{"compound": "rhombohedral alite (C3S)", "system": "biaxially strained by -2.4% in the (10-10) plane", "method": "r2SCAN", "theoretical band gap [eV]": 3.8}